Calculated properties

Compound & Space group & System & Theory & Remark & Result \\
\hline
KGeTe3 & P-1 & - & HSE & - & lattice constant a 7.382 Å; lattice constant b 7.943 Å; lattice constant c 7.978 Å; density 4.350 g/cm³; mean distance to the nearest neighbour 2.772 Å; shortest distance between two atoms 2.531 Å \\
Y₁₀FeNiTe₈ & P4/m & - & r²SCAN & doubtful: the cell and its end members may not have kept one structure & energy of mixing from Y5NiTe4 and Y5FeTe4 in the I4/m structure 1.595 meV/atom \\
Ga₃NAsSb & Imm2 & (010) surface, 7.8 Å film & GGA-PBEsol & doubtful: the k-mesh, or the interpolation on it, may be too coarse & density of states within about 0.2 eV of the Fermi level 0.224 states/eV per atom \\
Ba₂NiF₆ & P-3m1 & (0001) surface, 9.0 Å film & LDA+U & doubtful: it includes the strain energy of another functional's geometry & surface energy 0.66 J/m2 \\
HfVO₄ & P2/c & neutral antisite Hf on the vanadium sublattice (Hf_V), 24-atom cell & HSE & doubtful & calculated widest gap near the Fermi level 2.644 eV \\
Sc₂Rh₅CuB₂ & P4/mbm & neutral antisite Cu on the Rh sublattice (CuRh) (4-fold site), 40-atom cell & DFT-LDA & - & density of states within about 0.4 eV of the Fermi level 0.478 states/eV per atom \\
Y₃Ir₂RhZn₃ & P-62m & Pd replacing Ir (PdIr), 25% Pd & WC & - & density of states within about 0.4 eV of the Fermi level 0.539 states/eV per atom \\
TaGaOBr₄ & P1 & - & DFT-LDA & - & calculated band gap 1.13 eV \\
YMn₄Si₂ & Cmmm & (100) surface, 9.6 Å film & optB88-vdW & - & work function 4.26 eV \\
IrNi₃Si₄ & R3 & - & r²SCAN & - & density of states within about 0.4 eV of the Fermi level 0.266 states/eV per atom \\
La₆SbTe₃S₂ & C2/m & (010) surface, 19.6 Å film & r²SCAN+SOC & doubtful: it includes the strain energy of another functional's geometry & surface energy 0.89 J/m2 \\
ordered Sn₀.₂₅Ge₀.₆₈₇₅Si₀.₀₆₂₅ & P3m1 & - & BEEF-vdW & - & density of states within about 0.4 eV of the Fermi level 0.150 states/eV per atom \\
Co2PtAl3 & - & (110) film, about 8 Å thick (on the ordered crystal's own axes), with Si for the outermost Al & r²SCAN & - & net moment 0.33 μB/atom \\
ZrS₃ & P2₁/m & Ni replacing Zr (NiZr), 1 in 8 & HSE & doubtful: it includes the strain energy of another functional's geometry & substitution energy 6.16 eV \\
Mg₂HfO₄ & C2/m & (110) surface, 12.6 Å film & MACE-MPA-0 (machine-learned potential) & - & surface energy 1.30 J/m2 \\
NiAl & P-3m1 & Ga replacing Al (GaAl) (next to 9 Al and 3 Ni), 1 in 27 & GGA-PBEsol & - & lattice constant a 2.676 Å; lattice constant c 12.35 Å; mean distance from the doped site to its 12 nearest neighbours 2.662 Å; change in volume per atom 0.145 % \\
TiCu₂ & P6/mmm & (10-10) surface, 3.6 Å film & r²SCAN & - & mean distance to the nearest neighbour 2.483 Å; distance between the film's outermost nuclei 2.461 Å; shortest distance between two atoms 2.461 Å \\
Cs₂UBr₆ & Fm-3m & (111) surface, 6.4 Å film & r²SCAN & doubtful & density of states within about 0.2 eV of the Fermi level 0.539 states/eV per atom; spin polarisation near the Fermi level 100 % \\
Au4Cu5Zn & C2/m & (010) surface, 5.8 Å film & HSE & doubtful: it includes the strain energy of another functional's geometry & surface energy 1.18 J/m2 \\
CrB-type ScGa & - & (100) surface, 11.9 Å film & HISS & - & work function 3.86 eV \\
Hf2ZrTi5N8 & R3m & W substituting for Ti (site 5 of 5), 6.67% W & GGA-PBEsol & - & density of states within about 0.4 eV of the Fermi level 0.379 states/eV per atom \\
Zr₂TiS₃Se₃ & - & Sc replacing Zr (ScZr) (next to 3 S and 3 Se) in a sheet, 1 in 6 & HSE & doubtful & work function 6.68 eV \\
ScGeO & - & (100) surface slab, about 7 Å thick (on the ordered crystal's own axes) & HSE & - & density of states within about 0.2 eV of the Fermi level 0.365 states/eV per atom \\
CdHg₂Te₃ & I-4m2 & (100) surface, 9.2 Å film & r²SCAN & - & mean distance to the nearest neighbour 2.783 Å; distance between the film's outermost nuclei 7.536 Å; shortest distance between two atoms 2.769 Å \\